Within LAK on r2SCAN geometries, an H atom (of a hydroxyl; nearest O at 0.974 and 2.00 Å; its O has Ga at 1.94 Å (which has 3 O), Ga at 1.99 Å (5 O)) at interstitial H (charge -1; as a hydroxyl; nearest metals Ga at 2.3 Å, Ga at 2.5 Å, Ga at 2.5 Å, Zn at 3.0 Å and Zn at 3.5 Å) in amorphous Ga-Zn oxide (Ga:Zn = 1:2) (remark: such values missed their lab check, which had only other elements; a learned potential made the glass; metals trap two of the electrons, and in HSE06 such forms are almost never as stable as charge +1) is found to have a nuclear quadrupole coupling constant C_Q of ²H of 0.264 MHz and a quadrupolar asymmetry parameter ηQ of 0.11.
Within LAK on r2SCAN geometries, an H atom (neighbours Zn at 1.68 Å (which has 3 O), In at 1.87 Å (4 O), Zn at 1.97 Å (4 O); nearest O at 2.46 and 2.52 Å) at an O vacancy holding one H (charge +1; as H on metal; the missing O was bonded to 1 In and 3 Zn; nearest metals Zn at 1.7 Å, In at 1.9 Å, Zn at 2.2 Å, Zn at 2.7 Å and In at 3.3 Å) in amorphous ternary oxide containing indium and zinc in a mole ratio of 1 to 2 (remark: such values missed their lab check, which had only other elements; a learned potential made the glass; the sign means little, as η is near 1) is found to have a nuclear quadrupole coupling constant C_Q of ²H of 0.051 MHz and a quadrupolar asymmetry parameter ηQ of 0.96.
Within LAK on r2SCAN geometries, an H atom (of a hydroxyl; nearest O at 0.993 and 1.68 Å; its O has Ga at 1.92 Å (which has 4 O), Ga at 1.95 Å (5 O)) at interstitial H (charge +1; as a hydroxyl; nearest metals Ga at 2.3 Å, Ga at 2.4 Å, Ga at 2.7 Å, Ga at 2.9 Å and Ga at 3.0 Å) in amorphous ternary oxide containing gallium and zinc in a mole ratio of 5 to 1 (remark: such values missed their lab check, which had only other elements; a learned potential made the glass) is found to have a nuclear quadrupole coupling constant C_Q of ²H of 0.207 MHz and a quadrupolar asymmetry parameter ηQ of 0.11.
Within HSE06 on r2SCAN geometries, an H atom (of a hydroxyl; nearest O at 0.998 and 1.75 Å; its O has In at 2.18 Å (which has 6 O), In at 2.23 Å (5 O), In at 2.32 Å (5 O)) at interstitial H (charge +1; as a hydroxyl; nearest metals In at 2.6 Å, Ga at 2.7 Å, In at 2.7 Å, In at 2.9 Å and In at 3.0 Å) in amorphous multicomponent oxide with In, Ga and Zn cations in a mole ratio of 3:1:1 (remark: such values missed their lab check, which had only other elements; a learned potential made the glass) is found to have a nuclear quadrupole coupling constant C_Q of ²H of 0.201 MHz and a quadrupolar asymmetry parameter ηQ of 0.04.
An H atom (neighbours Ga at 1.67 Å (which has 3 O), Ga at 1.68 Å (3 O); nearest O at 2.62 and 2.64 Å) at an O vacancy holding one H (charge -1; as H on metal; the missing O was bonded to 2 In and 2 Ga; nearest metals Ga at 1.7 Å, Ga at 1.9 Å, In at 2.9 Å, In at 3.4 Å and In at 3.4 Å) in amorphous multicomponent oxide with In, Ga and Zn cations in a mole ratio of 3:2:1 was studied in LAK on r2SCAN geometries (remark: such values missed their lab check, which had only other elements; a learned potential made the glass; it may ionize in a larger cell; metals trap two of the electrons, and in HSE06 such forms are almost never as stable as charge +1; includes a lasting rearrangement of the glass), where its nuclear quadrupole coupling constant C_Q of ²H equals 0.070 MHz and its quadrupolar asymmetry parameter ηQ equals 0.54.
Within DFT-r2SCAN, an H atom (of a hydroxyl; nearest O at 0.974 and 2.08 Å; its O has Ga at 1.94 Å (which has 5 O), Ga at 2.02 Å (5 O)) at interstitial H (charge +1; as a hydroxyl; nearest metals Ga at 2.4 Å, Ga at 2.5 Å, Ga at 2.9 Å, In at 3.0 Å and Ga at 3.1 Å) in amorphous ternary oxide containing indium and gallium in a mole ratio of 1 to 5 (remark: such values missed their lab check, which had only other elements; a learned potential made the glass; includes a lasting rearrangement of the glass) is found to have a nuclear quadrupole coupling constant C_Q of ²H of 0.273 MHz and a quadrupolar asymmetry parameter ηQ of 0.06.
An H atom (of a hydroxyl; nearest O at 0.967 and 2.27 Å; its O has In at 2.23 Å (which has 7 O), In at 2.24 Å (6 O), In at 2.52 Å (5 O)) at interstitial H (charge -1; as a hydroxyl; nearest metals In at 2.5 Å, In at 2.7 Å, In at 2.9 Å, In at 2.9 Å and In at 3.1 Å) in glassy In2O3 was studied in HSE06 on r2SCAN geometries (remark: such values missed their lab check, which had only other elements; a learned potential made the glass; the structure isn't a minimum in HSE06; it may ionize in a larger cell; metals trap two of the electrons, and in HSE06 such forms are almost never as stable as charge +1), where its nuclear quadrupole coupling constant C_Q of ²H equals 0.305 MHz and its quadrupolar asymmetry parameter ηQ equals 0.03.
An H atom (of a hydroxyl; nearest O at 0.982 and 1.79 Å; its O has Zn at 1.97 Å (which has 4 O), Zn at 2.00 Å (4 O), Zn at 2.38 Å (4 O)) at interstitial H (charge +1; as a hydroxyl; nearest metals Zn at 2.3 Å, Zn at 2.4 Å, Ga at 2.8 Å, Zn at 3.1 Å and Ga at 3.2 Å) in amorphous In-Ga-Zn oxide (In:Ga:Zn = 1:1:2) was studied in HSE06 on r2SCAN geometries (remark: such values missed their lab check, which had only other elements; a learned potential made the glass), where its nuclear quadrupole coupling constant C_Q of ²H equals 0.247 MHz and its quadrupolar asymmetry parameter ηQ equals 0.11.
Within DFT-r2SCAN, an H atom (neighbours Ga at 1.55 Å (which has 3 O), Ga at 2.16 Å (5 O); nearest O at 2.58 and 2.63 Å) at an O vacancy holding one H (charge +1; as H on metal; the missing O was bonded to 1 In and 3 Ga; nearest metals Ga at 1.9 Å, Ga at 2.1 Å, Ga at 2.5 Å, In at 2.5 Å and Ga at 3.2 Å) in amorphous multicomponent oxide with In, Ga and Zn cations in a mole ratio of 1:4:1 (remark: such values missed their lab check, which had only other elements; a learned potential made the glass) is found to have a nuclear quadrupole coupling constant C_Q of ²H of 0.088 MHz and a quadrupolar asymmetry parameter ηQ of 0.06.
Within DFT-r2SCAN, an H atom (neighbours Zn at 1.61 Å (which has 4 O), In at 2.05 Å (5 O); nearest O at 2.49 and 2.54 Å) at an O vacancy with one H 3.5 Å away (charge -1; as H on metal; the missing O was bonded to 3 In and 1 Zn; the metals nearest to the vacant site are In at 1.9 Å, In at 2.2 Å, In at 2.2 Å, In at 2.4 Å and Zn at 2.9 Å) in amorphous multicomponent oxide with In, Ga and Zn cations in a mole ratio of 4:2:3 (remark: such values missed their lab check, which had only other elements; a learned potential made the glass; it may ionize in a larger cell; metals trap two of the electrons, and in HSE06 such forms are almost never as stable as charge +1) is found to have a nuclear quadrupole coupling constant C_Q of ²H of 0.064 MHz and a quadrupolar asymmetry parameter ηQ of 0.11.
Within HSE06 on r2SCAN geometries, an H atom (of a hydroxyl; nearest O at 1.018 and 1.53 Å; its O has Ga at 1.86 Å (which has 4 O), Zn at 1.97 Å (4 O)) at interstitial H (charge +1; as a hydroxyl; nearest metals Ga at 2.2 Å, Zn at 2.3 Å, Zn at 2.3 Å, Zn at 2.7 Å and Zn at 2.8 Å) in amorphous In-Ga-Zn oxide (In:Ga:Zn = 1:3:6) (remark: such values missed their lab check, which had only other elements; a learned potential made the glass; includes a lasting rearrangement of the glass) is found to have a nuclear quadrupole coupling constant C_Q of ²H of 0.150 MHz and a quadrupolar asymmetry parameter ηQ of 0.22.
Within DFT-r2SCAN, an H atom (neighbours Ga at 1.68 Å (which has 2 O), Ga at 1.90 Å (4 O); nearest O at 2.32 and 2.45 Å) at an O vacancy with one H 2.4 Å away (charge -1; as H on metal; the missing O was bonded to 4 Ga; the metals nearest to the vacant site are Ga at 1.2 Å, Ga at 1.5 Å, Ga at 3.2 Å, Ga at 3.4 Å and Ga at 3.4 Å) in glassy Ga2O3 (remark: such values missed their lab check, which had only other elements; a learned potential made the glass; metals trap two of the electrons) is found to have a nuclear quadrupole coupling constant C_Q of ²H of 0.062 MHz and a quadrupolar asymmetry parameter ηQ of 0.26.